Computed values

[rev-vdW-DF2] TaTiCo4Al4 (space group Cmmm) (remark: doubtful: it includes the strain energy of another functional's geometry): energy relative to the composition-weighted average of TiCo2Al2 and TaCo2Al2 in their I4/mmm forms = -6.520 meV per atom